First-principles data

crystal; space group; method; remark; heat of formation [eV/atom]
Co2PdSi2; P4/mbm, tetragonal; DFT (r2SCAN); -; -0.42
CuPtO3; R-3, rhombohedral; hybrid DFT (HSE06); doubtful: it includes the strain energy of another functional's geometry; -0.30
ScTaMo4; F-43m, cubic; DFT (r2SCAN); -; -0.02
GeZr2O6; Cm, monoclinic; DFT (r2SCAN); -; -2.92
CaNi3ZnAl; P2/m; DFT (r2SCAN); -; -0.34
Cd3Al3SbAs2Se3; Cm, monoclinic; DFT-LDA; -; -0.46
AuAgBr6; R-3, rhombohedral; DFT (r2SCAN); -; -0.26
CsLiTe; P4/nmm, tetragonal; MACE-MPA-0 (machine-learned potential); -; -1.08
B2NP; R3m, rhombohedral; DFT (r2SCAN); -; -0.37
Sr3PdAs4; Immm, orthorhombic; DFT-LDA; doubtful: it includes the strain energy of another functional's geometry; -0.91
TiWMo2Si8; Pmmm, orthorhombic; DFT-LDA; doubtful: it includes the strain energy of another functional's geometry; -0.53
WTi3C4; Pmm2, orthorhombic; MACE-MPA-0 (machine-learned potential); -; -0.28
Zr6AgP2; P-62m, hexagonal; WC; doubtful: it includes the strain energy of another functional's geometry; -0.69
RuCuGa2; Fm-3m, cubic; MS-B86bl; -; -0.16
Ta2V2CN3; P3m1, trigonal; MACE-MPA-0 (machine-learned potential); -; -0.78
MoAlN2; I4_1/amd, tetragonal; r2SCAN+rVV10; -; -0.75
Cu2HgSnSeSTe2; P1, triclinic; DFT (PBEsol); -; -0.20
Ti2Pt3Ga; P4/mmm; rVV10; -; -0.74
WAs2; P-6m2; DFT-LDA; -; -0.04
NbW3; P4/mmm, tetragonal; hybrid DFT (HSE06); -; -0.06
Pd9Al2Cd; P-3m1, trigonal; DFT-LDA; -; -0.50
CaYSi2; Amm2, orthorhombic; DFT (PBEsol); -; -0.72
Mg2Hg4Te3Se3; P1, triclinic; DFT-LDA; doubtful: it includes the strain energy of another functional's geometry; -0.41
CaRuCdH6; Cm; MS2; doubtful: it includes the strain energy of another functional's geometry; -0.33